- reaction RuCp2* → Ru(Cp)* + (Cp)* on Ru(0001) precovered with 10.1 H per nm², 1.59 nm² cell: rev-vdW-DF2 (remark: this method missed its lab check on clean surfaces' barriers; the search may have missed a lower arrangement of the layer; DFT didn't follow the whole path; the clean surface's value is doubtful) transition-state energy relative to that on the clean surface, both referenced to the gas phase 0.41 eV
- dissociation of adsorbed HCOOH into adsorbed COOH and H on Cl-precovered Mo(110) (8.9 Cl atoms per nm²), 1.12 nm² cell: r²SCAN+rVV10//rev-vdW-DF2 (remark: the same calculation in rev-vdW-DF2 missed its lab check on clean surfaces' barriers; the layer rearranges into a higher form than its reference, and a lower one may exist; it binds differently on the clean surface) transition-state energy relative to that on the clean surface, both referenced to the gas phase 2.27 eV
- reaction Ir(EtCp)(cod)* → Ir(cyclo[CCH2CH2CHCHCH2CH2CH])(EtCp)* + H* on Ir(111) precovered with 3.7 NH per nm², 1.61 nm² cell, cod: 1,5-cyclooctadiene: rev-vdW-DF2 (remark: this method missed its lab check on clean surfaces' barriers; the search may have missed a lower arrangement of the layer; it binds differently on the clean surface) transition-state energy relative to that on the clean surface, both referenced to the gas phase 0.36 eV
- the reaction MoBr* → Mo* + Br* on Si-terminated tetragonal MoSi2(112) precovered with 12.1 O per nm², 1.24 nm² cell: optB88-vdW//rev-vdW-DF2 (remark: the same calculation in rev-vdW-DF2 missed its lab check on clean surfaces' barriers; the layer has a lower arrangement that the search missed; the surface itself rearranges; the layer rearranges into a higher form than its reference, and a lower one may exist; may include a further rebuilding of the surface) transition-state energy relative to that on the clean surface, both referenced to the gas phase 1.08 eV